DFT results

NaMnSe₂ in I4̄m2 by r2SCAN => volume 23.7 Å³/atom